DFT results

[PBEsol on HSE06 geometries] monoclinic Ga2O3, substitutional Ta on the Ga site, charge +1, spin 1/2, on the Ga site with 6 O at a mean 2.00 Å, about Cs symmetry, nucleus: Ta with 6 O at 1.97 to 2.14 Å, part of the defect and with the most spin (remark: transition-metal guests' couplings missed their lab check; sensitive to the k-mesh; rough, as it's sensitive to the k-mesh; the orbital term is left out, and may be large; the isotropic part lacks core polarization): dipolar hyperfine coupling constant of ¹⁸¹Ta (T in A∥ = a_iso + 2T) = -50.1 MHz
[r²SCAN] wurtzite AlN, substitutional Be on the Al site complexed with substitutional Zr on the Al site, in the q = 0 charge state (remark: such values missed their lab check): N 1s E_B(defective) − E_B(pristine) in the initial-state picture for an atom 1.2 Å from the defect centre = -0.13 eV, N 1s E_B(defective) − E_B(pristine) in the initial-state picture for an atom 1.9 Å from the defect centre = 0.14 eV, initial-state chemical shift of the N 1s binding energy with respect to the defect-free host, averaged over 2 atoms located 2.7 Å from the center of the defect = 0.20 eV, initial-state chemical shift of the N 1s binding energy with respect to the defect-free host, averaged over 2 atoms located 2.8 Å from the center of the defect = -0.46 eV, N 1s E_B(defective) − E_B(pristine) in the initial-state picture for an atom 3.4 Å from the defect centre = 0.40 eV
[r²SCAN] amorphous InGaO_x (In/Ga = 1/2), In atom (with a share of the trapped electrons; neighbours O at 2.13, 2.14, 2.22 and 2.25 Å; H at 2.33 Å; nearest metal Ga at 2.62 Å; 1.63 Å from the defect) at an O vacancy holding one H (charge -1; as H on metal; the missing O was bonded to 2 In and 1 Ga; nearest metals In at 1.6 Å, Ga at 1.8 Å, In at 2.5 Å, Ga at 3.1 Å and Ga at 3.3 Å) (remark: such values missed their lab check, which had only other elements; a learned potential made the glass; metals trap two of the electrons, and in HSE06 such forms are almost never as stable as charge +1): C_Q (e²qQ/h) of ¹¹⁵In = -215 MHz, asymmetry parameter η of the electric field gradient tensor = 0.38
[HSE06] C (Fd-3m), substitutional Ag dopant, total spin moment of 1 μB in the +2 charge state and 2 μB in the +1 charge state (remark: the spin is unsure; the carrier changes its orbital on the way; from an extrapolated curve; such barriers missed their lab check, and real ones can be far lower): classical hole capture barrier at charge +1 from the configuration coordinate diagram = 0.07 eV
[r2SCAN+rVV10] a single Co adatom on Mo(110) with Mg in a quarter of its top layer (remark: this method missed its lab check on metal adatoms; functionals disagree on its spin; the added element's arrangement is assumed): adsorption energy referenced to the isolated gas-phase atom (negative if bound) = -4.348 eV
[PBEsol ΔSCF on r2SCAN+rVV10 geometries] hydroxylated α-Al2O3(0001) (15.3 bridging OH/nm²), C atom (in C4H10AlO4; bonded to 3 H and Al) of the adsorbed product of the step O-AlMe(OiPr)* + O3 → O-AlMe(OCMe2-OOOH)* (earlier: AlMe2(OiPr) monomer binds at O-H and loses Me as CH4), θ = 0.73 nm⁻² (remark: not checked against measurements; the product may have lower forms): C 1s core-level shift (CLS) referenced to C coordinated by 3 H and Al in the free Al(CH3)2(OiPr) molecule = -2.25 eV
[PBEsol on HSE06 geometries] baddeleyite-type HfO2, substitutional C on the O site complexed with substitutional Ta on the Hf site, charge -2, spin 1/2, on the O site with 4 Hf at a mean 2.20 Å, about C1 symmetry, nucleus: Hf with 7 O at 2.05 to 2.26 Å, 3.43 Å from the atom with the most spin: Voronoi spin population of the atom = 0.018 electrons
[r²SCAN] amorphous In-Ga oxide (In:Ga = 1:1), O atom (bonded to 3 In at 2.09 to 2.16 Å), defect-free, quenched sample 5 (remark: such values missed their lab check; a learned potential made the glass): ¹⁷O quadrupolar coupling constant C_Q = 4.68 MHz, asymmetry parameter η of the electric field gradient tensor = 0.84
[r2SCAN+rVV10] m-WO3(001) (clean), reaction H2S → SH* + H* (dissociative adsorption), surface cell area 1.08 nm²: d(H-O) of the new bond, product = 1.03 Å, d(S-W) of the new bond, product = 2.58 Å
[r2SCAN + transition-state theory] H interstitial defect in a low-density amorphous InGaZnO4 network (4.75 g cm⁻³), 168-atom cell, configuration 6 (remark: a learned potential made the glass; the activation energy is too high, to judge by measurements): log10 D (cm²/s) at 100 °C, q = +1 = -19.5, log10 D (cm²/s) at 200 °C, q = +1 = -15.9, log10 D (cm²/s) at 300 °C, q = +1 = -13.4, log10 D (cm²/s) at 400 °C, q = +1 = -11.7
[r2SCAN+rVV10] NH2 adsorbed on α-quartz SiO2(0001) with 9.7 F per nm², coverage 0.70 per nm², intact: shortest bond from adsorbate N to surface Si = 2.00 Å, d_min(H···F) for N-H···F hydrogen bonds donated by the adsorbate = 2.09 Å, maximum change in N–H bond length upon adsorption = -0.007 Å
[PBEsol on rescaled r2SCAN geometries] Ta2N (P-3m1), free-standing 0.47 nm thick (01-11) film, 6 atomic layers, both faces Ta-terminated and cut 0.18 Å above the next N layer, 300 K, current along [11-2-3] (remark: not checked against measurements; very sensitive to the Fermi level): G_ball/W = 4.13 G₀/nm, Sharvin conductance per unit area = 0.686 ×10¹⁵ S/m², area-normalized ballistic conductance relative to bulk = 0.805, conductivity relative to bulk at the same constant relaxation time = 0.405
[B3LYP-D4/C-PCM with no outer waters] [CuBr2(H2O)3] in water, square pyramidal, doublet: bond distance R(Cu–Br) = 2.457 Å, shortest bond distance between copper and an aqua ligand = 2.037 Å, longest Cu–water bond distance = 2.314 Å
[HSE06] paraguanajuatite (Bi2Se3), Li at an interstitial site, chemical potentials referenced to the elemental phases (remark: a lower state may be missing; not checked against measurements): formation energy for E_F in the middle of the band gap = -1.86 eV, most stable charge state with the Fermi level at midgap = 1 e, formation energy in the +1 charge state with the Fermi level at the valence band maximum = -2.28 eV
[PBEsol] wurtzite-type ZnO containing Zr at 4.17% of cation sites and charge-balancing cation vacancies at 4.17% of cation sites, 0 GPa, Zn44Zr2O48 quasirandom supercell, single configuration, one polar domain (remark: not checked against measurements; the gap is narrow, which makes responses unsure): elastic stiffness constant C11 = 177 GPa, elastic stiffness constant C12 = 107 GPa, elastic stiffness constant C13 = 94 GPa, elastic stiffness constant C33 = 160 GPa, elastic stiffness constant C44 = 33 GPa
[rev-vdW-DF2] clean platinum (111) surface, ordered monolayer of the phosphonic acid C8H19O3P (R-PO(OH)2 → RPO3H* + ½ H2, R = octyl), Γ = 4.28 molecules nm⁻², 2/cell (remark: includes a rearrangement of the surface): number of gauche defects in the chains = 0 per cell, average number of bonds anchoring the adsorbate to the surface = 2 per molecule, average length of the bonds between the molecule's oxygen and surface platinum = 2.20 Å
[r2SCAN+rVV10] GaN(10-10) with NH2 and H coadsorbed on all surface Ga and N sites, respectively (one per site), reaction N-H* + TiCl4 → N-TiCl3* + HCl (first ligand exchange), 0.99 nm² surface cell: zero-point correction to the barrier height measured from the adsorbed reactants = 0.00 eV, ΔZPE‡ relative to the separated reactants = 0.01 eV, zero-point energy correction to the adsorption energy before reaction = 0.01 eV, ΔZPVE from isolated reactants to isolated products = -0.14 eV
[r²SCAN] amorphous mixed oxide of indium, gallium and zinc in the atomic proportions 10:1:1, O atom (bonded to 3 In and 1 Zn; 3.52 Å from the defect) at interstitial H (charge -1; as a hydroxyl; nearest metals In at 2.4 Å, In at 2.5 Å, In at 2.7 Å, In at 2.9 Å and Ga at 3.2 Å) (remark: such values missed their lab check; a learned potential made the glass; it may ionize in a larger cell; metals trap two of the electrons, and in HSE06 such forms are almost never as stable as charge +1; includes a lasting rearrangement of the glass): ¹⁷O quadrupolar coupling constant C_Q = -3.47 MHz, asymmetry parameter η of the electric field gradient tensor = 0.53
[HSE06] O vacancy with added H near the amorphous HfO2/amorphous Al2O3 interface, d_int = 5.0 Å (in a-Al2O3, from interface #1) (remark: one site in one model; the passivant doesn't stay bonded at the defect; this method missed its lab check): one third of the trace of the 27Al hyperfine tensor A, atom with the most spin, charge state +2 = 321.0 MHz
[rev-vdW-DF2] reaction Al(C2H5)2(EtCp)* → Al(C2H5)(EtCp)* + C2H5* on Al-terminated Ni2Al3(10-11) (remark: this method missed its lab check): saddle-point energy with respect to the gaseous reactant = -1.37 eV
[HSE06] a Ga vacancy near the interface of Al2O3 on Ga-terminated GaAs(001), 0.8 Å into the GaAs from interface 1, the upper cation-terminated (001) face of GaAs against Al2O3, at a site bonded to 2 As + 2 O (remark: one site in one model; this method missed its lab check; includes rebonding): vertical CTL from q = -2 to q = -1 with respect to the GaAs VBM = 0.21 eV, reorganization energy in the final charge state, q = -2 → -1 = 1.01 eV, mass-weighted atomic displacement on charge capture or emission, ΔQ (-1/-2) = 16.2 amu^½ Å
[r2SCAN+rVV10] pristine Al(111), gain peak (mostly the antisymmetric C-H stretch of CH3 bonded to N) in the infrared difference spectrum (after less before, reacting groups only, field normal to the surface, 20 cm-1 line width) of the step SiMe3(NMe2) → SiMe3* + NMe2*, 1.1 nm² supercell (remark: such values missed their lab check in r2SCAN+rVV10; the product may have lower forms): vibrational frequency in the harmonic approximation = 3035 1/cm
[TASK] N on O's site with added H near the interface of amorphous HfO2 on amorphous InGaZn4O7, 2.7 Å into the amorphous InGaZn4O7 from interface 1 (remark: one site in one model; one charge is only metastable; the glass itself may hold the carrier; the passivant doesn't stay bonded at the defect; includes a wider rearrangement of the stack; an unsure charge correction; its depth differs with its charge; the same calculation in HSE06 missed its lab check): (+6/+5) charge transition level above the a-InGaZn4O7 VBM = -0.16 eV, (+4/+3) charge transition level above the a-InGaZn4O7 VBM = 2.75 eV
[r2SCAN ΔSCF] m-phase ZrO2(010) film between TiN(001) contacts with 5.5 added oxygen atoms per square nanometer, Ti atom (bonded to 5 N at 1.93 to 2.16 Å and 1 F at 2.45 Å; bonded to the added F; 2.2 Å into the electrode from the electrode's outer plane) at interstitial F (2.4 Å into the electrode from the electrode's outer plane) in a stack (remark: atoms' shifts narrowly missed their lab check; one small model of the interface; includes a wider rearrangement of the stack; atoms move off their sites): Ti 2p core-level shift (CLS) referenced to the same atom in the defect-free cell = -0.22 eV